Calculated properties

Within PBE0, Hf3ZrO8 (P-4m2) is found to have a calculated band gap of 6.9 eV. Within HSE06@PBE, GaInTl2Se4 (I-42m) (uniaxial strain ε = +1.5% along [001]) is found to have a calculated band gap of 1.2 eV. TaMoSe4 (P-6m2) was studied in rev-vdW-DF2, where its calculated band gap equals 0.0 eV. TaWP2I2 (P-6m2) was studied in r2SCAN, where its calculated band gap equals 0.0 eV.